Computed values

Within PBEsol, UBC (Cmcm) (+1.6% biaxial strain in the (001) plane) is found to have a lowest optical phonon at the zone centre (negative if imaginary) of 125.8 cm⁻¹. rhombohedral Ti3V2 (R-3m, rhombohedral) was studied in MACE-MPA-0 (machine-learned potential), where its lowest optical phonon at the zone centre (negative if imaginary) equals 92.56 cm⁻¹.